DFT results

[DFT-r2SCAN] In3 S4 [I41/amd, #141], Bi-on-In substitution (4-fold site), 1 in 12: DOS near EF (about ±0.4 eV) = 0.298 states/eV per atom
[optB88-vdW] Hf3 N1 Zr1 [Pm-3m, #221]: DOS near EF (about ±0.4 eV) = 0.826 states/eV per atom
[MS-B86bl] As1 W1 [Cmcm, #63]: calculated bandgap energy = 0.00 eV
[DFT-HSE06] A15 Mo3Pt [Pm-3n, #223], Ga-on-Mo substitution, 1 in 24: DOS near EF (about ±0.4 eV) = 0.711 states/eV per atom
[r2SCAN+rVV10] Mn1 S4 Se2 Ta2 [P3m1, #156] (remark: not the ground state): DOS near EF (about ±0.4 eV) = 0.416 states/eV per atom, spin polarisation near the Fermi level = -0.58 %, largest atomic spin magnetic moment = 3.357 μB
[SCAN] Bi2 Hf3 P2 Zr1 [P3m1, #156], Sb-on-Bi substitution (next to 6 Hf), 25% Sb: DOS near EF (about ±0.4 eV) = 0.298 states/eV per atom
[DFT-r2SCAN] Ba1 Ni1 O2(100) [Cmcm, #63], 8.4 Å film: average nearest-neighbor distance = 2.031 Å, slab thickness between the outermost nuclei = 7.873 Å, shortest interatomic distance = 1.806 Å
[DFT-PBEsol] Ge6 Ni7 Zr4 [Im-3m, #229], Sb-on-Ge substitution, 1 in 12: DOS near EF (about ±0.4 eV) = 0.766 states/eV per atom
[DFT-r2SCAN] Ag2 Ba1 S2 Si1 Te2(100) [C2, #5], 17.8 Å film (remark: doubtful: the cells may differ in a second way, such as a distortion that only some of them made, so their differences needn't come from the stated change): surface energy = 0.22 J/m2
[DFT-r2SCAN] Hf1 Te1 [P-6m2, #187], neutral interstitial Te, 36-atom cell: DOS near EF (about ±0.4 eV) = 0.240 states/eV per atom
[DFT-PBEsol] F6 Ir1 K1(11-20) [R-3m, #166], 3.8 Å film: largest atomic spin magnetic moment = 0.992 μB
[DFT-HSE06] Ba2 Se8 Ti3(110) [C2/m, #12], 13.2 Å film: CBM depth below vacuum = 3.38 eV
[DFT-r2SCAN] Sc3S2 [R-3m], (11-20) surface, 5.3 Å film: DOS near EF (about ±0.2 eV) = 0.975 states/eV per atom
[HISS] Pb2 S1 Te1(001) [C2/m, #12], 7.2 Å film: calculated lowest direct bandgap = 0.727 eV
[optB86b-vdW] majindeite (Mg2Mo3O8), Sn-on-Mg substitution (6-fold site), 1 in 4 (remark: doubtful: it includes the strain energy of another functional's geometry): substitution energy = 3.78 eV
[DFT-HSE06] CsPb2F5 [I4/mmm], (100) surface, 7.1 Å film (remark: doubtful: the cell's symmetry or starting geometry may have kept it from a lower structure): surface energy = 0.31 J/m2
[optB86b-vdW] Ag1 Ca1 Cu1 Y1 [F-43m, #216], neutral antisite Ca on the Y sublattice, 32-atom cell, from the pure elements (remark: doubtful: it includes the strain energy of another functional's geometry): ΔEf = 0.01 eV
[rev-vdW-DF2] Nb1 W4 Zr1 [F-43m, #216], Ta-on-Zr substitution, 1 in 4: DOS near EF (about ±0.4 eV) = 0.726 states/eV per atom
[optB88-vdW] Ca2MnSbO6 [P21/m] (remark: not the ground state): largest atomic spin magnetic moment = 3.588 μB
[r2SCAN+rVV10] Mo3 Se1 Te7 V1 [P3m1, #156], neutral antisite vanadium on the Te sublattice (site 5 of 7), 36-atom cell, from the pure elements (remark: doubtful): ΔEf = 2.11 eV
[N12-SX] Al3 In1 P2 Sb2(11-20) [R3m, #160], 10.5 Å film: calculated lowest direct bandgap = 1.578 eV
[DFT-r2SCAN] F6 Mo1 Zn1(11-20) [R-3, #148], 5.2 Å film: average nearest-neighbor distance = 1.909 Å, slab thickness between the outermost nuclei = 5.255 Å, shortest interatomic distance = 1.836 Å
[DFT-PBEsol] NiGa4Al [I4/mcm], Zn substituting for Ga, 1 in 16 (remark: doubtful): DOS near EF (about ±0.4 eV) = 0.278 states/eV per atom
[HSE06@PBE] Pb2 S1 Se1, freestanding sheet (remark: doubtful): CBM depth below vacuum = 2.74 eV